optB88-vdW//rev-vdW-DF2 predicts that the molybdenum (111) surface with adsorbed CH2CHCH2 (simulation cell of 1.2 nm² in the surface plane) has a ΔE_f per adsorbate at 5.8 nm^-2 vs. CH4(g) and H2(g), mean of 2.20 eV.
HSE06 ΔSCF on r2SCAN+rVV10 geometries predicts that a C atom (bonded to H and 2 C, and to N of the surface) of intact adsorbed pyridine on clean β-Si3N4(0001) surface (adsorbed at an areal density of 0.67/nm²) (remark: not checked against measurements; the surface is metastable, as it has a lower form) has a core-level C 1s binding-energy shift (relative to C bonded to H and 2 C in gaseous pyridine, 1.39 and 1.39 Å from its heavy neighbours) of 0.55 eV.
DFT (r2SCAN) gives an O atom (bonded to 2 In and 1 Zn; 3.05 Å from the defect) at interstitial H (charge -1; as H on metal; nearest metals Ga at 1.6 Å, Ga at 2.3 Å, In at 2.5 Å, Ga at 3.0 Å and Ga at 3.2 Å) in amorphous InGaZnO4 (cooled at 270 K/ps) (remark: not checked against measurements; a learned potential made the glass; usually not the lowest form at this charge; without the cell's charged background, about 0.2 eV higher per unit of positive charge; with the core hole its sign may differ) an initial-state contribution to the O 1s binding energy shift from the average over O atoms in the defect-free film of -0.12 eV and an initial-state oxygen 1s core-electron binding energy minus that of the same atom without the defect of 0.26 eV.
ωB97M-V/SMD//B3LYP-D4 predicts that the aqueous cleavage of the Si-Si bond of SiH3-SiH3 (a cluster model of silicon) by water (helped by F⁻) (direct mechanism with no adduct intermediate, 3 additional explicit waters, etchant concentration 1 mol/L) (remark: this method missed its lab check; the change with temperature is unreliable; rough, as its top isn't a saddle) has a largest free energy barrier at 80 °C measured from the reactants or any preceding minimum of 109.8 kJ/mol and a log10 of the per-bond transition state theory rate in s⁻¹ at 80 °C in 1 M etchant of -3.4.
r2SCAN+rVV10 gives a C atom (in C12H33N4Zr; bonded to 2 H, N and C; C-N 1.48 Å, C-C 1.51 Å) of reacted Zr(NEtMe)4 (turned into C12H33N4Zr (with H from the slab, on O)) on α-quartz SiO2(0001) with 9.7 geminal silanols per nm² (coverage 0.70 per nm²) (remark: other products may be lower) a shortest C–H bond length of 1.09 Å, a largest bonded C–H distance of 1.10 Å and a z coordinate relative to the highest non-hydrogen atom of the slab without adsorbate of 3.3 Å.
r2SCAN-D4/SMD//B3LYP-D4 with no outer waters and a literature proton hydration energy gives the aqueous equilibrium [NbO(OH)4(H2O)]⁻ + Cl⁻ + H⁺ ⇌ [NbOCl(OH)3(H2O)]⁻ + H2O (remark: not checked against measurements, and ωB97M-V/SMD's mean absolute error on binding constants is 8.1 log units) a base-10 logarithm of the equilibrium constant at 25 °C of 11.9.
optB88-vdW//r2SCAN+rVV10 gives tetrakis(ethylmethylamido)hafnium adsorbed on a full inhibitor layer of butanethiol (bound by BuSH → C4H9S* + ½ H2; 6.1 per nm²), less one molecule per cell, on clean (111) facet of Cu (lateral cell area: 1.48 nm²) (remark: not checked against measurements) a non-dissociative adsorption energy (negative if bound) of -0.93 eV.
detailed balance with unit sticking on rev-vdW-DF2 gives SiF3I/IrSi(011), Si-terminated, axes b < a < c (remark: this method missed its lab check on binding energies) a log10 of the desorption rate constant in s⁻¹ at 200 °C of 12.3, a log10 of the desorption rate constant in s⁻¹ at 300 °C of 12.9 and a log10 of the desorption rate constant in s⁻¹ at 400 °C of 13.3.